compound	symmetry	system	method	remark	result
Sc2InSe	R-3m	(11-20) surface, 5.4 Å film	mBEEF	-	near-Fermi-level density of states (DOS, window half-width ≈ 0.2 eV) 0.727 states/eV per atom
tetragonal MgCd4S3Te2(100) surface	I-4m2	6.5-Å-thick slab	HSE12s	-	valence band maximum below the vacuum level 5.76 eV
Ga7AlSe5S3	P3m1	neutral S-on-Se antisite (site 5 of 5), 48-atom cell	LDA	-	calculated maximum gap around the Fermi energy 1.077 eV; calculated ε(lowest unoccupied) − ε(highest occupied) 1.077 eV
tetragonal TaNb5Ir2	P-4m2	neutral iridium-on-tantalum antisite (Ir_Ta), 32-atom simulation cell, with respect to the elemental phases	SOGGA	doubtful: it includes the strain energy of another functional's geometry	formation energy 0.30 eV